| Formula | Space group | Method | Field gradient Vzz (Ca) [×10²¹ V/m²] | Field gradient's asymmetry (Ca) | Quadrupole coupling size (Ca) [MHz] | Highest NQR line (Ca) [MHz] | Field gradient Vzz (Ge) [×10²¹ V/m²] | Field gradient's asymmetry (Ge) |
|---|---|---|---|---|---|---|---|---|
| CaFe3Ge2 | P63/mmc, hexagonal | r²SCAN | -0.63 | 0.00 | 0.626 | 0.134 | 2.45 | 0.00 |